HSE gives V_O in a-In-Ga-Zn-O (In:Ga:Zn = 2:3:1) (remark: a learned potential made the glass; probably too shallow; leaves out levels buried in the valence band; some of its traps are shallow in r2SCAN, and may ionise in a larger cell) a site-to-site spread (SD) of the occupied defect Kohn-Sham eigenvalue, charge state 0 of 0.50 eV.